Simulation summary

crystal  symmetry  method  mass per unit volume [g/cm³]  energy relative to competing phases [meV atom⁻¹]  E_coh [eV/atom]
yttrium metaborate (YB3O6)  R3, rhombohedral  r2SCAN meta-GGA  4.46  66  6.87